Simulation summary

| formula | symmetry | system | theory | remark | result | experiment |
|---|---|---|---|---|---|---|
| ZrNHCl2 | Pnma | - | r2SCAN+rVV10 | - | compression modulus 42 GPa | - |
| Si2O(PO4)2 | R-3 | - | r2SCAN | - | formation energy per atom -2.52 eV atom⁻¹ | - |
| high-temperature LaBO3 | - | temperature: 300 | Boltzmann equation in r2SCAN | - | average κL (r2SCAN, 300 K) 2.48 W/mK | - |
| RuBaP | P4/nmm, no. 129 | - | optB86b-vdW | - | volume per atom 26.4 Å^3/atom | - |
| CoKRbH5 | Imma, no. 74 | - | HSE06 | - | calculated minimum vertical gap between the valence and conduction bands 3.16 eV | - |
| Zn4KP3 | R-3m, no. 166 | - | HSE06 | - | calculated band-gap energy 1.19 eV | - |
| GaRu3Y2 | R-3m, no. 166 | - | r2SCAN | the magnetic order is undecided | maximum magnetic moment on an individual atom 0.85 Bohr magnetons; magnetisation μ0M 0.22 T; abs(P(EF)) 15 %; FM stabilisation energy against the most favourable competing order 3.2 meV per magnetic atom | - |
| Zn2Ba3As4 | C2/m, no. 12 | - | r2SCAN | - | mass density 5.52 g/cm3; formation energy with respect to competing phases 5 meV per atom; cohesive energy (E_coh) 3.33 eV atom⁻¹; DOS at the Fermi level 0.09 per eV per atom | - |
| Rb3NbTe4 | Cmc21 | - | HSE06 | - | calculated band-gap energy 1.83 eV | - |
| ZnBeGeO4 | Pnma | temperature: 300 | Boltzmann equation in PET-MAD, on a structure that the potential relaxed and DFT didn't | - | relative coherence contribution to the lattice thermal conductivity at 300 K (BTE, machine-learned potential) 5 %; fraction of the scattering of heat-carrying phonons arising from four-phonon (4ph) processes at 300 K in a Boltzmann transport calculation with a machine learning interatomic potential (MLIP) 6 %; phonon mean free path at 50% cumulative lattice thermal conductivity at 300 K (BTE, machine-learning potential) 31.8 nm | - |
| rocksalt InAs | - | - | phonons alone in r2SCAN, at 300 K | - | r2SCAN electron mean free path at 300 K 3.2 nm | - |
| Al3BC | P6_3/mmc, no. 194 | - | r2SCAN+rVV10 | - | magnetic moment per atom 0.00 μB per atom | - |
| Sn4RuLi | I4/mcm, no. 140 | - | r2SCAN | - | calculated band-gap energy 0.00 eV | - |
| AlInCs2F6 | Fm-3m, no. 225 | - | r2SCAN+rVV10 | - | calculated band-gap energy 4.73 eV | - |
| B2 PtSc | - | - | PBE | - | calculated band-gap energy 0.00 eV | band gap 0 eV (CsCl type, a metal, no gap) |
| Nb2BeO4 | Pm, no. 6 | - | r2SCAN | - | mass density 5.80 g/cm3; cohesive energy (E_coh) 6.56 eV atom⁻¹ | - |
| OsBe4Si | F-43m | - | r2SCAN | - | magnetic moment per atom 0.00 μB per atom | - |
| ZnYON | P3m1, no. 156 | temperature: 300 | r2SCAN | - | r2SCAN-BTE phonon thermal conductivity at 300 K, maximised over all directions 8.83 W/mK; lattice contribution to the thermal conductivity at 300 K (directional average, single isotope per element, r2SCAN + BTE) 8.80 W/mK; proportion of heat-carrying phonon scattering due to four-phonon interactions in an r2SCAN BTE calculation at 300 K 10 %; cutoff MFP giving half of the total lattice thermal conductivity at 300 K by the BTE with the r2SCAN meta-GGA 25.4 nm | - |
| Nb3Al2Li3O12 | R3, no. 146 | - | r2SCAN | - | mass density 4.56 g/cm3; formation energy with respect to competing phases 46 meV per atom; cohesive energy (E_coh) 6.15 eV atom⁻¹ | - |
| InNbS2 | P-6m2 | - | r2SCAN, from the optical spectrum | - | Drude plasma frequency 3.23 eV | - |
| ZrMgN2 | R-3m, no. 166 | - | PBEsol | - | magnetic moment per atom 0.00 μB per atom | - |
| NiZr6Te2 | P-62m, no. 189 | - | phonons alone in r2SCAN, at 300 K | - | r2SCAN electron mean free path at 300 K 5.8 nm | - |
| Sn2Pt3Li | P6/mmm, no. 191 | - | r2SCAN | - | formation energy per atom -0.53 eV atom⁻¹ | - |
| Cu2ZnSiSe4 | Pmm2 | - | r2SCAN+rVV10 | - | volume per atom 21.0 Å^3/atom | - |